PbK2Se2O8 (space group R-3m), -2.4% (11-20) biaxial strain
functional: HSE06 hybrid DFT
calculated band gap: 5.23 eV

Cu-Ce-Bi compound Cu3CeBi2 (space group P-3m1)
functional: GGA-PBEsol
volume: 20.4 Å³ per atom

Si4C3Ge (space group P-43m), P = 6 GPa
functional: r2SCAN meta-GGA
volume: 12.2 Å³ per atom

copper silicide (Cu5Si) (space group Cmmm)
functional: PBEsol+D3(BJ)
density of states within about 0.2 eV of the Fermi level: 0.308 states/eV per atom

AlZn3Pd3Ba3Si2 (space group Cm)
functional: r2SCAN meta-GGA
density of states within about 0.4 eV of the Fermi level: 0.525 states/eV per atom

Sr2YAgSe4 (space group P2/m), at 8 GPa
functional: r2SCAN meta-GGA
calculated smallest direct gap: 1.345 eV

Ir3Ru3Ti3CdMg2 (space group Imm2)
functional: MACE-MPA-0 (machine-learned potential)
energy of formation: -0.48 eV per atom

MgPb3SeTe3 (space group Amm2)
functional: r2SCAN meta-GGA
hole mass (harmonic mean over directions): 0.146 m_e

alpha-cristobalite SiO2 (space group P41212), under uniaxial strain of +2% in the [001] direction
functional: r2SCAN-L
energy relative to the unstrained cell: -0.144 meV/atom
uniaxial stress, positive in tension: 0.963 GPa

Ir-Li-Al compound Ir5LiAl4 (space group P4/mmm), using the Ir5ZnAl4 cell parameters
functional: BEEF-vdW
density of states within about 0.2 eV of the Fermi level: 0.271 states/eV per atom

ordered Sc0.5Ga0.5N (space group R-3m), under uniaxial strain of +2.4% in the [11-20] direction, other dimensions fixed
functional: evGW0@r2SCAN
calculated band gap: 2.72 eV

bismuth copper oxide (BiCuO2) (space group P63/mmc)
functional: TM
energy of formation: -0.83 eV per atom

Ta-Nb-Ag compound Ta3Nb2Ag (space group P4/mmm)
functional: AM05
volume: 17.5 Å³ per atom

GaAlZnSe3Te (space group P1)
functional: r2SCAN meta-GGA
lowest optical phonon at the zone centre (negative if imaginary): 74.38 cm⁻¹
mean electronic relative permittivity: 6.641
long-wavelength refractive index (mean over directions): 2.577

cesium thallium iodide (CsTl2I3) (space group P-3m1), using the CsK2I3 cell parameters
functional: PBEsol0
remark: without LO-TO splitting
top optical phonon: 80 cm⁻¹

PtSe2Br6 (space group P-1)
functional: optB86b-vdW
energy of formation: -0.43 eV per atom

Cd3Sb2S4Te2 (space group R-3m)
functional: HSE06 hybrid DFT
calculated smallest direct gap: 1.460 eV
hole mass (harmonic mean over directions): 0.586 m_e

Ti-Ta-Mo compound Ti2TaMo3 (space group P3m1)
functional: r2SCAN+D3(BJ)+SOC
volume: 15.9 Å³ per atom

calcium zinc silicide (CaZnSi) (space group P4/nmm)
functional: PET-OMAD-S (machine-learned potential)
lowest optical phonon at the zone centre (negative if imaginary): 115.0 cm⁻¹

Rb2TeF4Br2 (space group I4/mmm)
functional: HSE12
volume: 28.4 Å³ per atom

Zn-Pd-Cu compound ZnPd2Cu (space group Fm-3m), -1.6% (110) biaxial strain
functional: HSE06 hybrid DFT
volume: 13.5 Å³ per atom

Ag-Zn-Al compound AgZn2Al (space group I-4m2)
functional: r2SCAN meta-GGA
resistivity at 300 K: 8.4 μΩ cm

Mn2CaNAs (space group Cmcm)
functional: r2SCAN50
largest spin moment on one atom: 4.132 μB

NbCo2Ga (space group I4/mmm)
functional: HSE03
net moment: 0.54 μB per atom
expt.: NbCo2Ga (L2_1, Fm-3m): saturation moment per atom 0.347 μB